DFT results

1. InGaAl2O6 (indium gallium aluminum oxide) [No. 8]: DFT-LDA CBM effective mass 0.30 m_0